Calculated properties

formula	space group	case	theory	remark	result
tetragonal CdGeS4Tl2	I-42m, No. 121	-	PET-MAD-S 1.6 (machine-learned potential)	-	bulk modulus 30 GPa
Li3ClI2	Imm2	-	HSE06+BSE	-	refractive index at 589 nm with excitons 1.951
trigonal Cd2MgS3	P3m1, No. 156	(0001) biaxial strain, ε = -3%	DFT (PBEsol)	-	volume 23.2 Å³ per atom
monoclinic As2O2SeSr2Te2	C2/m, No. 12	-	AK13	doubtful	mean electron mass 0.39 electron masses
monoclinic C2CoN2S2	C2/m, No. 12	pressure: 1.5 GPa	PBE0	doubtful: the run may have ended in a false, metastable or unconverged electronic or spin state	net moment 0.14 μB per atom
hexagonal IrMg4RhSn2	P-6m2, No. 187	-	LAK	doubtful: it includes the strain energy of another functional's geometry	energy of formation -0.43 eV per atom
Zn2GeSiAs4	I-42m	-	HSE06 hybrid DFT	-	hole mass (harmonic mean over directions) 0.127 m_e
tetragonal MoTi8	I4/mmm, No. 139	-	r2SCAN meta-GGA	without LO-TO splitting	top optical phonon 244 cm⁻¹